Computed values

ωB97X-V run on reactant complex of the gas-phase ligand exchange NiH(tmeda)Cl + BH3 → NiH2(tmeda) + BH2Cl, triplet; tmeda: tetramethylethylenediamine finished: Ni-Cl distance (bond that the reaction breaks) = 2.26 Å, Ni-Cl Mayer bond order (bond that the reaction breaks) = 0.75, B-H distance (bond that the reaction breaks) = 1.26 Å, B-H Mayer bond order (bond that the reaction breaks) = 0.77, Ni-H distance (bond that the reaction forms) = 1.93 Å, Ni-H Mayer bond order (bond that the reaction forms) = 0.20